## bare Ta(110), Cl atom (bonded to Hf, and to Ta of the surface; one of 2 alike) of intact adsorbed HfCl4, coverage 0.81 per nm²
PBEsol ΔSCF on r2SCAN+rVV10 geometries results
remark: not checked against measurements; partly dissociated, with a bond stretched by over 18%
Cl 2p3/2 BE shift (after adding the work function of the surface without adsorbates, reference: Cl attached to Hf in HfCl₄ vapor): -1.90 eV

## amorphous In-Ga-O with In:Ga = 1:1, O atom (bonded to 4 In; 3.91 Å from the defect) at interstitial H (charge -1; as H on metal; nearest metals In at 1.7 Å, Ga at 2.7 Å, In at 2.8 Å, Ga at 2.8 Å and Ga at 3.4 Å)
r²SCAN results
remark: not checked against measurements; a learned potential made the glass; usually not the lowest form at this charge; without the cell's charged background, about 0.2 eV higher per unit of positive charge; with the core hole its sign may differ
ΔEB(O 1s, initial state) with respect to the pristine-film O average: -0.21 eV
O 1s binding energy shift in the initial-state approximation, relative to the same atom without the defect: 0.14 eV

## polar orthorhombic hafnium(IV) oxide (Pca2₁, orthorhombic), Zr_Hf-Y_Hf pair, charge +1, spin 1, about C1 symmetry, nucleus: O with 3 Hf at 2.06 to 2.30 Å and 1 O at 2.31 Å, 2.81 Å from the atom with the most spin
HSE06 results
remark: the electron may be partly the host's own
¹⁷O hyperfine coupling (Axx + Ayy + Azz)/3: -23.0 MHz
¹⁷O anisotropic hfi parameter (A∥ − a)/2: -28.7 MHz
e²qQ/h for ¹⁷O: -5.96 MHz
asymmetry parameter η: 0.37
Voronoi atomic spin population ρ: 0.353 electrons
Ns↑ − Ns↓ in the atom's PAW sphere: 0.008 electrons

## O dangling bond (backed by three Hf) with added H near the interface of amorphous HfO2 on monolayer MoS2, 1.5 Å into the amorphous HfO2 from interface 2
r2SCAN+rVV10 results
remark: one site in one model; this method missed its lab check
O–H interatomic distance, q = 0: 0.962 Å
harmonic O-H stretch frequency at charge 0: 3774 1/cm
anharmonic O-H stretch LVM frequency, charge state 0: 3585 1/cm
O-D stretch frequency in the harmonic approximation, charge state 0: 2747 1/cm
anharmonic O-D LVM wavenumber, q = 0: 2647 1/cm